- Ni5PdFe6(010) surface [Cmmm], 10.6 Å thick film: HSE12s WF 4.15 eV
- Pd3Cs2S4 [Fmmm]: r²SCAN formation energy from the elements -0.92 eV per atom
- PtCaAs(11-20) surface [P-6m2], 8.4 Å thick film: HSE (remark: doubtful: it includes the strain energy of another functional's geometry) E_surf 0.97 J m⁻²
- MgZnGeO4 [Imma]: SevenNet-l3i5 (machine-learned potential) formation energy from the elements -1.91 eV per atom
- TaHfTiSe6 [Cm]: DFT-LDA DOS within ~0.2 eV of E_F 0.435 states/eV per atom
- Zn2AgY5 [Fmmm], neutral zinc-on-silver antisite defect, supercell size: 32 atoms, reference: pure elements: r²SCAN defect formation energy -0.12 eV
- GaCu2La2 [P4/mbm], substitutional indium on the gallium site, 1 out of 6: r2SCAN+SOC (remark: doubtful: it includes the strain energy of another functional's geometry) energy of substitution -0.28 eV
- CdBaOPo [P63mc]: r²SCAN volume per atom 29.7 Å^3/atom
- AlNi2Ti2(101) surface [P4/mbm], 9.6 Å thick film: GGA-PBEsol DOS within ~0.2 eV of E_F 0.813 states/eV per atom
- YLi2O6I [R-3]: SevenNet-l3i5 (machine-learned potential) volume per atom 12.0 Å^3/atom
- PdAuIn2 [P4/mmm]: HSE DOS within ~0.2 eV of E_F 0.212 states/eV per atom, mean magnitude of the group velocity on the Fermi surface 12.32 10⁵ m/s
- Ti2Hf2Pb4SeO11 [P1], dopants close together: HSE (remark: doubtful: two programs disagree under PBEsol) pair association energy (negative favors association) -0.953 eV
- ZnIn7 [Fm-3m], Ni substituting for Zn, 1 in 4: r2SCAN+rVV10 DOS within ~0.4 eV of E_F 0.475 states/eV per atom
- AuPtCa4, slab model of the (101) surface, roughly 12 Å in thickness, a {111} face of the cubic parent, outermost calcium substituted with yttrium: HLE17 DOS within ~0.2 eV of E_F 1.046 states/eV per atom
- BiSF [Pnma], sheet, 3 layers: rVV10 ionization energy 6.14 eV
- ZnCd4SSe4 [Imm2]: PET-MAD-S 1.6 (machine-learned potential) volume per atom 26.8 Å^3/atom
- Fe3Pd4Co [I4/mmm]: HSE DOS within ~0.4 eV of E_F 0.357 states/eV per atom, spin polarization near E_F -46.59 %, maximum atom-resolved spin moment 3.570 μB
- YScTe3 [P21/m]: PET-OMAD-S (machine-learned potential) shear modulus (VRH average) 17.59 GPa, Young's modulus E in the Hill approximation 43.96 GPa, Poisson's ratio (Voigt–Reuss–Hill average) 0.249, longitudinal sound velocity v_l (polycrystalline) 3.098 km s⁻¹, S-wave velocity of the polycrystalline material 1.790 km s⁻¹, elastic Debye temperature θ_D 187.8 K
- InGa3Al4N2P6 [Cm]: GGA-PBEsol formation energy from the elements -0.28 eV per atom
- Cu2AgPS4 [Pmn21], substitutional tin on the copper site, 1 out of 8: revPBE0 calculated gap between the highest occupied and lowest unoccupied levels 1.458 eV, total magnetic moment per cell 1 μB, maximum atom-resolved spin moment 0.223 μB
- Ti3HfAs2P2 [P3m1]: r²SCAN unit-cell edge length a 3.599 angstrom, lattice constant c 12.03 angstrom
- TaCs2Br2I4 [C2/m], substitutional potassium on the cesium site, 1 out of 8: r2SCAN+D3(BJ) DOS within ~0.4 eV of E_F 0.682 states/eV per atom
- AlCoNb [Amm2]: GGA-PBEsol DOS within ~0.4 eV of E_F 0.951 states/eV per atom
- TlRuOCl4, neutral missing thallium atom in a sheet, supercell size: 28 atoms, reference: pure elements: HSE (remark: doubtful: it includes the strain energy of another functional's geometry) defect formation energy 2.14 eV